First-principles data

crystal  symmetry  theory  result
YMg11Al  C2/m  DFT-r2SCAN  elastic stiffness C11 89.6 GPa; elastic stiffness C12 19.8 GPa; elastic stiffness C13 21.5 GPa; elastic stiffness C22 83.9 GPa; elastic stiffness C23 28.9 GPa; elastic stiffness C33 82.6 GPa
YAuSnS3  Cmcm  DFT-r2SCAN  calculated dE_g^dir/d ln V 3.80 eV; bulk modulus −V(∂P/∂V) 44.7 GPa